{"compound": "bixbyite In2O3", "space_group": "Ia-3", "system": "W on In's site next to a vacancy of In, charge +1, spin 1/2, on the In site with 6 O at a mean 2.18 Å and the In site with 6 O at a mean 2.19 Å, about C1 symmetry, nucleus: In with 6 O at 2.15 to 2.20 Å, 4.51 Å from the atom with the most spin", "method": "DD-PBE0 on HSE06 geometries", "remark": "this charge is never the stable one", "e²Qq/h of ¹¹⁵In [MHz]": 145, "Voronoi atomic spin population ρ [electrons]": 0.000}